Formula  Symmetry  Theory  Incompressibility [GPa]
Ti3Cu2ZnGa6  I4/mmm  r2SCAN+rVV10  124